{"formula": "rhombohedral HgIn(01-12) grown on cubic Fe(110)", "xc": "r2SCAN+rVV10", "work of separation [J m-2]": 2.37, "minimum distance across the interface d_min [Å]": 2.61, "V_CPD [eV]": -1.01}
{"formula": "Pm-3m KNiF3(110) on F-43m GaAs(110), fit 2", "xc": "r2SCAN+rVV10", "work of separation [J m-2]": 0.822, "minimum distance across the interface d_min [Å]": 2.05, "interfacial dipole [eV]": -0.734}
{"formula": "face-centered cubic Al(110) grown on trigonal CaCd2P2(10-11), coincidence cell 3", "xc": "r2SCAN+rVV10", "remark": "this method failed a lab check: work of separation", "work of separation [J m-2]": 0.911}
{"formula": "full-Heusler Co2FeAl(110) grown on face-centered cubic Al(110)", "xc": "r2SCAN+rVV10", "work of separation [J m-2]": 3.58, "minimum distance across the interface d_min [Å]": 2.38, "V_CPD [eV]": 0.653}